Compound, Symmetry, Case, Method, Result
orthorhombic ordered W₀.₅Mo₀.₅S₀.₅Se₁.₅, "Pmm2, No. 25", "Cl_S center, on 1 of 8 sublattice sites", mBEEF, net spin moment of the cell 1.001 μB; largest spin moment on one atom 0.511 μB
monoclinic Y₂MgF₈ (001) surface, "C2/m, No. 12", 4.3 Å thick, hybrid DFT (HSE06), electron affinity 1.60 eV